With rMS-RPBEl, we obtain for tetragonal GdScGe in I4/mmm an electronic density of states near the Fermi level (within about 0.2 eV) of 0.536 states/eV per atom, a spin polarisation near the Fermi level of 47.10 % and a maximum local spin moment of 7.080 Bohr magnetons.

With vdW-DF-C09, we obtain for a (11-20)-oriented surface of rhombohedral Ta3WC3 in R3m (6.1 Å thick film) (remark: doubtful: it includes the strain energy of another functional's geometry) a γ_surf of 3.85 J/m^2.

With PET-OMat-S (machine-learned potential), we obtain for La4Cu4As3P in Imm2 a G_VRH of 58.06 GPa, a Hill-averaged Young's modulus of 142.6 GPa, a maximum zone-centre vibrational frequency of the computational cell of 306.7 cm-1, an enthalpy of mixing ΔH_mix from the P63/mmc end members LaCuP and LaCuAs of 2.419 meV/atom, a Hill-averaged Poisson ratio of 0.228 and a polycrystalline longitudinal elastic wave velocity v_l of 4.873 km/s.

With GGA-PBEsol, we obtain for a (100)-oriented surface of orthorhombic CaMn2NP in Cmcm (3.6 Å thick film) a work function φ of 3.56 eV.